Calculated properties

crystal & space group & method & remark & result \\
\hline
Nd$_3$Mn$_4$Sn$_4$ & Immm, no. 71 & DFT-r2SCAN & 4f levels left out & Fermi-level density of states g(E$_F$) in the presence of SOC 0.53 per eV per atom \\
ScNi$_6$As$_4$ & P-6m2, no. 187 & DFT-r2SCAN & - & optical absorption per unit volume of a small spherical particle in water between 400 and 700 nm 15 μm²/μm³; optical absorption per unit volume of a small spherical particle in water between 700 and 1350 nm 6.9 μm²/μm³ \\